crystal, space group, system, functional, remark, result
orthorhombic Lu₂N₃Y, "Immm, No. 71", "(010) surface plane, film thickness 7.2 Å", DFT (PBE), -, electron affinity 2.9 eV
trigonal SeSn₃Te₂, "P-3m1, No. 164", "(10-10) surface plane, film thickness 7.6 Å", DFT (LDA), doubtful: it includes the strain energy of another functional's geometry, surface energy 0.5 J/m2
Co3Si, P63/mmc, "(0001) surface, 3.9 Å film", r²SCAN+rVV10, -, work function Φ 5.0 eV
rhombohedral BiO₃Ti, "R-3c, No. 167", -, DFT (PBEsol), -, mean density of states in a window of roughly ±0.4 eV centred on EF 0.394 states/eV per atom